DFT results

mBJ run on LiScAuGa [F-43m] finished: electron effective mass = 0.95 m_e
HSE06 run on RbCsAuBi [Ama2] finished: electron effective mass = 0.21 m_e
LDA run on TiSi₂C₃ [P3m1, No. 156] (remark: doubtful) finished: electron effective mass = 1.01 m_e
HLE17 run on InSbO₃ [R3m, No. 160] finished: electron effective mass = 0.47 m_e
AM05 run on Ga4AlSb5 [I-4m2] (remark: doubtful: the gap is so narrow that the bands may be inverted) finished: electron effective mass = 0.02 m_e